Simulation summary

Task: estimate the r2SCAN result for a neutral In_Ge center in a sheet of Ge1 In2 Te4 (28-atom cell) (remark: doubtful: the cell's symmetry or starting geometry may have kept it from a lower structure).
Answer: mean outward shift of the defect site's first shell of neighbours 0.048 Å and largest shift of a host atom 0.102 Å

Q: What does PBEsol give for Nb1 O4 Ti1 (I-4m2, no. 119)?
A: The density of states within about 0.2 eV of the Fermi level is 0.585 states/eV per atom, the spin polarisation near the Fermi level is 55.22 % and the largest spin moment on one atom is 0.391 μB.

Task: estimate the PBE result for In1 Li1 O1(110) (P4/mmm, no. 123) (6.4 Å film).
Answer: work function 3.82 eV

Task: estimate the PBEsol result for ordered Al0.5Ga0.5N(11-20) (P3m1, no. 156) (7.9 Å film).
Answer: theoretical smallest direct gap 2.127 eV

Task: estimate the PBEsol result for chalcopyrite GaP0.5As0.5(110) (5.9 Å film).
Answer: electron affinity 4.97 eV

Task: estimate the PBEsol result for Si1 Ta2(101) (I4/mcm, no. 140) (3.9 Å film).
Answer: work function 4.20 eV

Q: What does HSEsol give for a sheet of WMoSe4 (Pmma) (2 layers)?
A: The electron affinity is 3.82 eV.

Q: What does AM05 give for a neutral Al-on-Sc antisite in ScAlN2 (R-3m) (28-atom cell, from the pure elements) (remark: doubtful: it includes the strain energy of another functional's geometry)?
A: The formation energy is 1.70 eV.

Q: What does rev-vdW-DF2 give for a sheet of C1 Ge1 (P63/mmc, no. 194) (1 layer)?
A: The cleavage energy is 0.31 J/m2.

Task: estimate the PET-OMAD-S (machine-learned potential) result for a neutral Mo-on-Hf antisite in HfMoN2 (P-6m2) (32-atom cell, from the pure elements).
Answer: formation energy 3.01 eV

Q: What does MACE-MPA-0 (machine-learned potential) give for a P_Si center (next to 3 Si and 1 Sn) in ordered Sn0.25Si0.75 (R3m, no. 160) (under +3% of biaxial strain in the (0001) plane ({111} on the underlying cubic axes), 1 in 21)?
A: The substitution energy is 0.07 eV.

Task: estimate the PBEsol result for α-NiS.
Answer: density of states within about 0.2 eV of the Fermi level 0.621 states/eV per atom